Calculated properties

formula & symmetry & system & functional & remark & result \\
\hline
cobalt aluminide (CoAl) & R3̄m & -2% biaxial strain in the (0001) plane & PBEsol & doubtful & spin polarization around the Fermi energy -5.80 % \\
Co₂Cu & C2/m & - & PET-OMat-S (machine-learned potential) & - & volume 11.2 A^3/atom \\
Hf2ZrTiSi4 & Pm & +1.6% biaxial strain in the (010) plane, other dimensions held & TPSS & - & calculated Eg 0.00 eV \\
β-gallium selenide & P6₃/mmc & +3.38% shear strain between [1-100] and [0001] & PET-OMat-S+D3(BJ) (machine-learned potential) & - & energy difference ΔE with respect to the unstrained lattice 0.705 meV per atom; τ 0.257 GPa \\
Al₃Cu & Pm3̄m & - & PBEsol & - & longitudinal wave speed cL in a polycrystal 6.143 km s⁻¹; S-wave velocity of the polycrystalline material 3.114 km s⁻¹; θD^el 424.1 K \\
alpha-VSr₂O₄ & I4/mmm & +0.75% biaxial strain in the (110) plane & PBEsol & - & density of states N(E) averaged over approximately EF ± 0.2 eV 0.323 states/eV per atom; spin polarization around the Fermi energy 82.59 %; largest on-site spin moment 0.591 μB; energy difference ΔE with respect to the unstrained lattice 1.185 meV per atom; average in-plane stress (σxx + σyy)/2 (tensile > 0) 2.066 GPa \\
ZnIn2P2I2 & R3m & on the lattice of ZnIn2P2Br2 & rev-vdW-DF2 & - & density of states N(E) averaged over approximately EF ± 0.4 eV 0.314 states/eV per atom \\
RbCs₃ClI₃ & R3̄m & - & PBEsol & - & enthalpy of formation -1.74 eV atom⁻¹ \\